{"compound": "spinel ZnCr2O4(100) with a cubic ZnAl2O4(100) overlayer", "method": "r²SCAN+rVV10", "work of separation [J/m²]": 6.19, "shortest distance across [Å]": 1.89, "interface dipole [eV]": 0.806}
{"compound": "monoclinic MgWO4(110)/columbite-type MgNb2O6(010) junction, coincidence cell 2", "method": "r²SCAN+rVV10 with HSE06 band edges", "valence offset (film less substrate) [eV]": 0.533, "conduction offset (film less substrate) [eV]": 0.165}
{"compound": "rhombohedral SrCN2(01-12) with a cubic RbCl(110) overlayer", "method": "r²SCAN+rVV10", "work of separation [J/m²]": 0.413, "shortest distance across [Å]": 2.89, "interface dipole [eV]": -0.533}
{"compound": "P63/mcm Zr5Ge3(10-10) on Pnma CaZrO3(100)", "method": "r²SCAN+rVV10", "shortest distance across [Å]": 2.01, "interface dipole [eV]": 0.675}
{"compound": "TaNiB", "space_group": "P-62m", "method": "DFT (r2SCAN)", "formation energy [eV per atom]": -0.60}
{"compound": "Fm-3m LiBr(100) on C2/m Ga2O3(100)", "method": "r²SCAN+rVV10 with HSE06 band edges", "valence offset (film less substrate) [eV]": 1.09, "conduction offset (film less substrate) [eV]": 3.06}
{"compound": "BiAlxSc1−xO3 (x = 0.75)/LaAlO3 interface, pseudomorphic on LaAlO3(001)", "method": "a dielectric-dependent hybrid + SOC", "remark": "this method failed a lab check: barrier for electrons", "electron barrier from the first layer into the second [eV]": 1.35}
{"compound": "cubic ZnS(110) with a cubic FeRh(110) overlayer", "method": "r²SCAN+rVV10", "remark": "this method failed a lab check: work of separation", "work of separation [J/m²]": 1.61}